Calculated properties

When CsAuF2 (space group R-3m) is calculated with GGA-PBE, the mean electron effective mass is 0.54 m_e. We ran GGA-PBEsol on Pb$_2$HfTiO$_6$ (space group Fm-3m) (biaxially strained by +2.25% in the (001) plane, cell otherwise fixed) and found that its energy relative to the unstrained cell is 15.97 meV/atom and its mean in-plane stress, positive in tension is 8.698 GPa. We ran LDA on TiWAgCu$_2$ (space group I4mm) (remark: doubtful: it includes the strain energy of another functional's geometry) and found that its formation energy is 0.21 eV/atom. When Rb2SnCl6 (space group P4/mnc) is calculated with GGA-PBE (remark: doubtful), the hole mass (harmonic mean over directions) is 1.856 m_e. We ran LDA on AlCu (space group Pm-3m) (at 2 GPa) and found that its density of states within about 0.2 eV of the Fermi level is 0.336 states/eV per atom. We ran rigid-ion Morse (force field) on Ca$_4$ZnO$_5$ (space group I4/mmm) (ε_[001] = +3%, uniaxial) and found that its volume is 13.2 Å³/atom. When Sn2SSe3 (space group P-3m1) (+3% biaxial strain in the (0001) plane) is calculated with PBE+D3(BJ), the strain normal to the (0001) plane is -3.702 %. We ran GGA-PBE on YAlN2 (space group P4/mmm) and found that its calculated band gap is 0.50 eV. We ran r²SCAN on niobium pentabromide (space group I4/m) and found that its mean electron effective mass is 1.04 m_e. When HfZrSe4 (space group I-4m2) is calculated with LDA+SOC, the calculated band gap is 0.00 eV. When CuPt-ordered InGaSb$_2$ is calculated with PET-OMat-S (machine-learned potential), the volume is 33.3 Å³/atom. When ZrSn3Se8 (space group P-3m1) (+0.75% biaxial strain in the (0001) plane) is calculated with PBE0@PBE, the calculated band gap is 1.46 eV.